Simulation summary

Compound, Case, Theory, Remark, Result
single F dopant replacing a host atom 5.2 Å under the Mo(111) surface, F moves off-site on relaxation, r2SCAN+rVV10 on rescaled rev-vdW-DF2 geometries, the same calculation in rev-vdW-DF2 missed its lab check on pure metals, formation energy of substitutional F on the Mo site relative to HF(g) − 1/2 H2(g) and Mo(s) 3.85 eV
F in place of one Ti atom 2.2 Å below the TiN(100) surface, F moves off-site on relaxation, BEEF-vdW on rescaled rev-vdW-DF2 geometries, "the same calculation in rev-vdW-DF2 missed its lab check on pure metals; metastable, as a structure with a displaced host atom lies lower", formation energy of substitutional F on the Ti site relative to HF(g) − 1/2 H2(g) and Ti(s) 5.21 eV